* elementary step CoCl$_{2}$(ads) + H(ads) → CoCl(ads) + HCl(ads) on CoSi(100) (Co/Si termination) precovered with 15.4 H atoms/nm², 1.17 nm² of surface per periodic cell: rev-vdW-DF2 (remark: this method puts whole depositions too far uphill; the program warned about an electronic state) ΔE$_{rxn}$ (species adsorbed separately) 0.55 eV
* O-site vacancy in 2:1 Sn:Zn amorphous oxide (cation atomic ratio), site-averaged, E$_{F}$ at the CBM, relative to ½O$_{2}$: HISS (remark: a learned potential made the glass; not checked against measurements) energy of formation for charge state +2 3.44 eV
* bare, unpassivated (10-10) GaN, Cl atom (bonded to Ta, and to Ga of the surface; one of 4 alike) of intact adsorbed TaCl5, surface concentration Γ = 1.01 nm⁻²: PBEsol ΔSCF on r2SCAN+rVV10 geometries (remark: not checked against measurements; partly dissociated, with a bond stretched by over 18%) core-level Cl 2p3/2 binding-energy shift relative to Cl bonded to Ta in gaseous TaCl$_{5}$, a mean over 5 such atoms -1.86 eV
* Si$_{2}$H$_{6}$* splitting into 2 SiH$_{3}$* on Si-terminated NbSi$_{2}$(10-12) precovered with 6.5 Br per nm², 1.53 nm² of surface per periodic cell: optB88-vdW//rev-vdW-DF2 (remark: the same calculation in rev-vdW-DF2 missed its lab check on clean surfaces' barriers; the surface itself rearranges; the layer rearranges into a higher form than its reference, and a lower one may exist; only an estimate, as no saddle converged; it binds differently on the clean surface; the clean surface's value is doubtful) change in transition-state energy from the clean surface, with both energies relative to the gas 1.91 eV
* amorphous SiO2 with 4.1 OH per nm², C atom (in C5H5Zr; bonded to H, 2 C and Zr; one of 5 alike) of the adsorbed product of the step O-H* + (O)2Zr(C5H5)(NMe2)* → (O)3Zr(C5H5)* + HNMe2 (earlier: ZrCp(NMe2)3 binds at O-H and loses NMe2 as HNMe2, then the grafted group loses NMe2 as HNMe2 to another O-H), coverage 0.69 per nm²: PBEsol ΔSCF on r2SCAN+rVV10 geometries (remark: its lab check passed, but had no case like this; one small patch, and a learned potential made the glass; the surface is metastable, as it has a lower form; the product may have lower forms) BE(C 1s) relative to E$_{vac}$ of the surface prior to adsorption (single-line experimental calibration) 290.57 eV
* oxidative attack of H$_{2}$O$_{2}$ on the Si–Ge bond of the SiH$_{2}$(GeH$_{3}$)–GeH$_{3}$ cluster model of SiGe in water, concerted (one-step) oxidation with 1 M etchant and no further explicit water molecules: ωB97M-V/C-PCM//B3LYP-D4 (remark: this method missed its lab check; ωB97M-V's barriers for Ge and SiGe are far above those from measured etch rates) effective activation Gibbs energy at 25 °C (maximum rise above the lowest preceding minimum, reactants included) 173.5 kJ mol⁻¹, log₁₀(k$_{TST}$/s⁻¹) per bond (25 °C, [etchant] = 1 M) -17.6
* amorphous gallium zinc oxide with an atomic Ga:Zn ratio of 5:1, O atom (bonded to 3 Ga; 3.88 Å from the defect) at an O vacancy holding two H (charge +2; as one H on metal and a hydroxyl; the missing O was bonded to 2 Ga and 1 Zn; nearest metals Ga at 1.8 Å, Ga at 2.1 Å, Zn at 2.5 Å, Ga at 2.9 Å and Ga at 3.1 Å): LAK on r2SCAN geometries (remark: such values missed their lab check; a learned potential made the glass) ¹⁷O QCC (C_Q) -4.46 MHz
* amorphous indium gallium oxide with an atomic In:Ga ratio of 2:1, Ga atom (bonded to 5 O; to 6 O without the defect; 2.09 Å from the defect) at an O vacancy (charge 0; the missing O was bonded to 1 In and 2 Ga; nearest metals Ga at 1.5 Å, In at 2.1 Å, Ga at 2.1 Å, In at 3.0 Å and In at 3.5 Å): HSE06 on r2SCAN geometries (remark: such values missed their lab check; a learned potential made the glass) NQCC C_Q for Ga-71 -18.7 MHz
* ZB InP, silicon replacing indium ($\mathrm{Si_{In}}$), charge +1, Td symmetry, local vibrational mode: the highest of 2 found about its light atoms, 3-fold degenerate: r2SCAN meta-GGA (remark: further local modes may be missing) harmonic vibrational frequency shift on substituting ³⁰Si for the defect's ²⁸Si -8.1 cm-1
* hexagonal InN (P63mc) in which S substitutes for 2.78% of the N (dopant concentration 8.9×10²⁰ cm⁻³), neutral dopants arranged periodically, fixed undoped r2SCAN cell, without spin-orbit interaction: HSE06 on r2SCAN geometries (remark: not checked against measurements) Fermi energy E$_{F}$ above the conduction-band minimum (CBM) 1.572 eV
* amorphous indium tin oxide (In:Sn = 5:1 in atomic ratio) with interstitial hydrogen, charge state +1, OH group bound to Sn (2.04 Å) and In (2.11 Å) through O, H···O distance to the next O 1.63 Å: r2SCAN meta-GGA (remark: a learned potential made the glass; this method's wavenumbers just missed their lab check) ω(O-H), harmonic stretch 2984 cm-1, O–H distance 0.999 Å, QTAIM charge of H 0.64 e
* SiI$_{2}$OC(CH$_{3}$)(CHC(CH$_{3}$)(O))(ads) → acac(ads) + SiI$_{2}$(ads) on NiSi(010) with Ni/Si termination (axes b < a < c), acac: acetylacetonate: harmonic transition-state theory on optB88-vdW//rev-vdW-DF2 (remark: the same calculation in rev-vdW-DF2 missed its lab check on barriers; the saddle has no imaginary mode on a rigid slab; the barrier may be too low, as DFT didn't follow the whole path) log10 of the forward rate constant in s⁻¹ at 200 °C 3.8, log10 of the forward rate constant in s⁻¹ at 300 °C 5.4, log10 of the forward rate constant in s⁻¹ at 400 °C 6.5, base-10 logarithm of the per-site reverse rate constant in s⁻¹ at 300 °C and unit coverages -0.8